Within HSE06, oxygen vacancy in amorphous gallium–zinc oxide (Ga:Zn atomic ratio 1:1) (162-atom supercell, sample 7, E_F at the CBM, referenced to ½O2) (remark: a learned potential made the glass; not checked against measurements) is found to have a formation energy at the most stable site in charge state +2 of 3.28 eV and a formation energy at the most stable site in charge state 0 of 3.04 eV.
H at an interstitial site in amorphous In-Ga-Zn oxide (In:Ga:Zn = 1:3:2 at. ratio) (168-atom supercell, sample 8, E_F at the CBM, referenced to ½H2) was studied in HISS (remark: a learned potential made the glass; not checked against measurements; includes a lasting rearrangement of the glass), where its minimum formation energy across sites in the -1 charge state (O–H configuration with two electrons trapped nearby) equals -0.92 eV.
an O vacancy in amorphous Ga2O3 (180-atom sample no. 3, Fermi level at the conduction band minimum, against ½O2) was studied in HSE06 (remark: a learned potential made the glass; not checked against measurements), where its formation energy at the most stable site in charge state +2 equals 3.51 eV and its formation energy at the most stable site in charge state 0 equals 2.92 eV.
interstitial H in amorphous In-Ga oxide (In:Ga = 3:1) (180-atom sample no. 4, Fermi level at the conduction band minimum, against ½H2) was studied in HSE06 (remark: a learned potential made the glass; not checked against measurements; the trap may ionise in a larger cell), where its minimum formation energy across sites in the -1 charge state (O–H configuration with two electrons trapped nearby) equals 0.61 eV.